GGA-PBEsol gives phosphorus at the tellurium position in Ti<sub>2</sub>Te<sub>3</sub> (R-3) (1 in every 18 substituted) a density of states within about 0.4 eV of the Fermi level of 0.697 states/eV per atom.
LDA predicts that a neutral calcium monovacancy (next to 3 Ca, 12 Ni and 1 Y) in Ca<sub>3</sub>YNi<sub>8</sub> (Cm) (36 atoms/cell) (remark: doubtful: the average over energy may be far from the value at the Fermi level itself, and can even change the other way) has a density of states within about 0.4 eV of the Fermi level of 0.868 states/eV per atom.
TM gives a neutral C vacancy (site 2 of 2) in Ta3Nb2VC6 (C2/m) (36-atom cell) a density of states within about 0.4 eV of the Fermi level of 0.399 states/eV per atom.
HSE03 gives an isolated sheet of Zr<sub>2</sub>TiTe<sub>6</sub> (remark: doubtful) a density of states within about 0.4 eV of the Fermi level of 0.220 states/eV per atom.